Calculated properties

In on Hf's site next to Mg on Hf's site in monoclinic HfO2 (space group P21/c) (charge -1, atom: Mg with 7 O at 2.03 to 2.31 Å, part of the defect) was studied in HSE06 ΔSCF on r²SCAN geometries (remark: such values missed their lab check, which had only other elements; the frozen core may make Mg's shifts 10 to 20% too large), where its ΔE_B(Mg 2p) relative to Mg_Hf (q = -2) equals 0.46 eV.